Calculated properties

According to PBE+U, Li3VF7 (R3m) has a highest spin moment of any atom of 0.990 Bohr magnetons.